- Zr$_2$Pt$_2$Se$_7$Te in P3m1: r2SCAN+D3(BJ) density of states within about 0.4 eV of the Fermi energy 0.180 states/eV per atom
- Sc$_2$HfZr$_3$Zn$_6$ in I4mm, under biaxial strain of +2% in the (001) plane, other dimensions fixed: DFT (r2SCAN) density of states within about 0.4 eV of the Fermi energy 0.666 states/eV per atom, E$_{strain}$ 9.366 meV per atom, average in-plane stress (tensile positive) 3.936 GPa
- MnFe2Sn in P4/mmm: OFR2 density of states within about 0.4 eV of the Fermi energy 0.904 states/eV per atom, spin polarisation near the Fermi level 0.16 %, maximum spin magnetic moment on a single atom 3.001 μ_B
- Nb$_3$As$_2$ in P4/m: DFT (PBEsol) density of states within about 0.4 eV of the Fermi energy 0.570 states/eV per atom
- monoclinic NbSnTeS2Se in Cm, monoclinic: r2SCAN+rVV10 density of states within about 0.4 eV of the Fermi energy 0.363 states/eV per atom
- Ba3La6CoNi2 in P-31m: DFT (r2SCAN) density of states within about 0.4 eV of the Fermi energy 1.148 states/eV per atom
- NbMo$_3$SSe$_7$ in P3m1, (0001) plane strained biaxially by +0.8%: r2SCAN+rVV10 density of states within about 0.4 eV of the Fermi energy 0.217 states/eV per atom, E$_{strain}$ 1.827 meV per atom, average in-plane stress (tensile positive) 1.754 GPa
- Ir$_8$Ni$_3$ in C2/m, uniaxial strain ε = +1.5% along [001]: DFT (r2SCAN) density of states within about 0.4 eV of the Fermi energy 1.163 states/eV per atom, E$_{strain}$ 3.043 meV per atom, uniaxial stress (tension positive) 4.889 GPa
- MnFePtNi in Pmmm, (001) plane strained biaxially by +0.75%: DFT (PBEsol) density of states within about 0.4 eV of the Fermi energy 0.917 states/eV per atom, maximum spin magnetic moment on a single atom 3.125 μ_B, E$_{strain}$ 1.088 meV per atom, average in-plane stress (tensile positive) 1.877 GPa
- CoGa$_2$O$_6$ in Pnnm, in the IrGa$_2$O$_6$ lattice: DFT (r2SCAN) density of states within about 0.4 eV of the Fermi energy 0.365 states/eV per atom, spin polarisation near the Fermi level -98.81 %, maximum spin magnetic moment on a single atom 0.925 μ_B
- V2SnPt2S10 in Cm, on the lattice of V2SnPt2Se10: r2SCAN+D3(BJ) density of states within about 0.4 eV of the Fermi energy 0.384 states/eV per atom, spin polarisation near the Fermi level 55.93 %, maximum spin magnetic moment on a single atom 1.456 μ_B
- Zr$_{12}$In$_2$BiSb in Fm-3: DFT (PBEsol) density of states within about 0.4 eV of the Fermi energy 1.201 states/eV per atom
- TaMo$_3$S$_7$Se in P3m1: SOGGA density of states within about 0.4 eV of the Fermi energy 0.189 states/eV per atom
- UGeO$_4$ in I4$_1$/amd: PBEsol+SOC (remark: doubtful) density of states within about 0.4 eV of the Fermi energy 0.814 states/eV per atom
- CSi$_5$ in P-3m1: DFT (r2SCAN) density of states within about 0.4 eV of the Fermi energy 0.099 states/eV per atom
- NbMoAs4 in P2/m, +2.25% shear strain between [010] and [001]: DFT (r2SCAN) density of states within about 0.4 eV of the Fermi energy 0.336 states/eV per atom, E$_{strain}$ 3.278 meV per atom, shear stress component 2.653 GPa